First-principles data

Task: estimate the at 0 K, r2SCAN result for cesium tetrafluoroargentate(III) (CsAgF4) (I-4m2).
Answer: largest component of the clamped Pockels tensor 3.74 pm/V, largest product of refractive index cubed and clamped Pockels coefficient 11.3 pm/V and constant-strain n³r normalised by the permittivity along the field for the most favourable direction 3.51 pm/V

Task: estimate the at 0 K, r2SCAN result for Hg2CdBr6 (C222).
Answer: largest component of the clamped Pockels tensor 32.18 pm/V, largest product of refractive index cubed and clamped Pockels coefficient 232.9 pm/V and maximum clamped n³r/ε (ε along the applied field) 15.55 pm/V

Task: estimate the at 0 K, r2SCAN result for rhombohedral barium titanate.
Answer: largest component of the clamped Pockels tensor 26.94 pm/V, largest product of refractive index cubed and clamped Pockels coefficient 310.5 pm/V and constant-strain n³r normalised by the permittivity along the field for the most favourable direction 11.30 pm/V

Task: estimate the at 0 K, r2SCAN result for sodium dihydrogen phosphide (NaPH2) (Imm2).
Answer: largest component of the clamped Pockels tensor 10.38 pm/V, largest product of refractive index cubed and clamped Pockels coefficient 68.1 pm/V and constant-strain n³r normalised by the permittivity along the field for the most favourable direction 5.26 pm/V